## Mg₃Pd₃Ga₂(001) surface (#63), 19.6 Å thick layer
r2SCAN meta-GGA results
average nearest-neighbor distance: 2.578 Å
slab thickness between the outermost nuclei: 17.87 Å
shortest interatomic distance: 2.490 Å

## Nb3Si2 (P4/mbm)
HSE03 results
DOS within ~0.4 eV of EF: 0.478 states/eV per atom

## Cs2ThIBr5 (I4mm)
r2SCAN meta-GGA results
mean atomic volume: 42.2 Å³ per atom

## MgNbPd₆ (#123), molybdenum substitutional on niobium (Mo_{Nb}), 1/4 substitution
HSE06 hybrid DFT results
energy of substitution: 2.13 eV

## Mg2IrZn2 (C2/c)
PET-OMAD-S (machine-learned potential) results
mean atomic volume: 15.3 Å³ per atom

## MgTi₅N₆(010) surface (#12), 13.4 Å thick layer
r2SCAN meta-GGA results
E_surf: 3.33 J/m2

## TaCo₂Ni (#119)
DFT-LDA results
remark: doubtful: it includes the strain energy of another functional's geometry
E_f: -0.27 eV atom⁻¹

## NbWS₃Te (#25)
r2SCAN+SOC results
DOS within ~0.4 eV of EF: 0.389 states/eV per atom